DFT results

formula; symmetry; system; method; remark; result
Sr2MgAu4Ge3; P-4m2, tetragonal; silver-for-gold substitution (site 1 of 3), 1 in 16; r2SCAN; -; density of states within about 0.4 eV of the Fermi level 0.375 states/eV per atom
Ca2FeN2; C2/m, monoclinic; carbon-for-nitrogen substitution (next to 2 Fe), 1 in 12; r2SCAN+rVV10; not the ground state; "density of states within about 0.4 eV of the Fermi level 0.206 states/eV per atom; spin polarisation near the Fermi level -25.47 %; net spin moment of the cell 13.24 μB; largest spin moment on one atom 2.063 μB"
Ti2PtGe2; P4/mbm, tetragonal; -; HSE12s; -; density of states within about 0.4 eV of the Fermi level 0.449 states/eV per atom
HfTi2NbN4; Cmmm; B substituting for N (next to 2 Hf, 2 Nb and 2 Ti), 1 in 16; r2SCAN+SOC; -; density of states within about 0.4 eV of the Fermi level 0.391 states/eV per atom
Y3Sb; P1, triclinic; neutral yttrium interstitial, 32-atom cell; PBEsol; -; density of states within about 0.4 eV of the Fermi level 1.168 states/eV per atom
ScAgGa; P-6m2, hexagonal; neutral silver on the gallium site, 36-atom cell; r2SCAN+SOC; -; density of states within about 0.4 eV of the Fermi level 0.576 states/eV per atom
Ti2Rh; I4/mmm; Ag substituting for Rh, 1 in 9; r2SCAN+rVV10; -; density of states within about 0.4 eV of the Fermi level 0.586 states/eV per atom
VW2B2; P4/mbm, tetragonal; neutral tungsten vacancy defect, 30-atom cell; HSE06; -; density of states within about 0.4 eV of the Fermi level 0.301 states/eV per atom
Y2Pt4NiAl3; P-4m2, tetragonal; neutral aluminum vacancy defect (8-fold site), 30-atom cell; HSE06; -; density of states within about 0.4 eV of the Fermi level 0.400 states/eV per atom
Hf5Si3; P6_3/mcm, hexagonal; -; r2SCAN+rVV10; -; density of states within about 0.4 eV of the Fermi level 0.444 states/eV per atom
V6RhPd; Pm-3; neutral C interstitial, 32-atom cell; PBEsol; -; density of states within about 0.4 eV of the Fermi level 1.107 states/eV per atom
C14 Be2W; P6_3/mmc, hexagonal; -; r2SCAN; -; density of states within about 0.4 eV of the Fermi level 0.223 states/eV per atom
BaCaZnIn; F-43m, cubic; neutral hydrogen interstitial defect, 32-atom cell; r2SCAN; -; density of states within about 0.4 eV of the Fermi level 0.650 states/eV per atom
MnFeCo3PtNi2; P2/m; -; PBEsol; doubtful: it relaxed to a cell whose proportions differ from the given one's by over 8%; "density of states within about 0.4 eV of the Fermi level 1.204 states/eV per atom; spin polarisation near the Fermi level -9.01 %; shear modulus (Hill average) 99.90 GPa; Young's modulus (Hill average) 255.9 GPa; highest zone-centre vibration of the computed cell 286.1 cm⁻¹; largest spin moment on one atom 2.931 μB"
MoIr6Rh; P-6m2; neutral B interstitial, 24-atom cell; TM; -; density of states within about 0.4 eV of the Fermi level 0.980 states/eV per atom
LiCa2RuO6; P2_1/c, monoclinic; neutral calcium vacancy defect, 40-atom cell; PBEsol; -; "density of states within about 0.4 eV of the Fermi level 0.460 states/eV per atom; spin polarisation near the Fermi level 3.35 %; net spin moment of the cell 0.349 μB; largest spin moment on one atom 0.061 μB"